Computed values

Ru (P63/mmc), Ti-C pair (Ti on Ru's site and interstitial C), 96-site supercell, 4.52 Å apart, sharing 1 host neighbour, C beside 6 Ru by r²SCAN => shortest C-Ru distance 1.99 Å
C_i at the 52.2° Σ75 (3 -4 0)/(2 -11 10) asymmetric GB in RuAl (CsCl type), site 89 of 125, sorted from most to least stable with an ML potential, 0.75 solute atoms nm⁻² by r²SCAN => shortest C-Ru distance 1.80 Å, Voronoi volume of the C solute 9.5 Å³